MgIn2S4 (space group Fd-3m), (100) surface by r²SCAN+rVV10 → ionization energy 6.14 eV
Ti5Na4O12 (space group #147) by DFT-r2SCAN → formation energy -3.00 eV/atom